First-principles data

Be₂Cd₂ZnHgS₆ (No. 8), applied [100]–[010] shear of +0.75% by GW (G₀W₀@r²SCAN) -> calculated band-gap energy 2.5 eV